Calculated properties

W2Ru3Ni [Cm], -1.2% biaxial strain in the (100) plane | PBEsol | volume 13.6 Å^3/atom
tetragonal ordered Hg0.2Mg0.8S [I-4, no. 82] | PBEsol | volume 23.0 Å^3/atom